* β-Ga2O3 in C2/m, migration of the germanium interstitial, path: the lowest for long-range travel along one line, charge +2: r²SCAN (remark: not checked against measurements) migration energy 0.82 eV
* baddeleyite-type HfO2, migration of the phosphorus interstitial, path: the lowest for long-range travel within one plane, charge -1: DD-r2SCAN (remark: not checked against measurements) migration energy 1.67 eV, ΔV_m (> 0 if the migration barrier rises under compression) 14.5 Å³, biaxial strain sensitivity of the activation energy for migration, (001) plane, tension positive -132 meV/%, slope of the hopping barrier versus tensile strain for uniaxial loading along [100] -155 meV/%